First-principles data

crystal & symmetry & theory & result \\
\hline
NaTaN2 & R-3m, #166 & DFT (PBE) & V/N 12.1 A^3/atom \\
V3Sn2O9 & Cc, #9 & PBE+U & maximum atom-resolved spin moment 1.050 Bohr magnetons \\